Formula; Space group; Theory; Bulk modulus B [GPa]
CeCu3GaAl; P2/m; PET-OMat-S (machine-learned potential); 95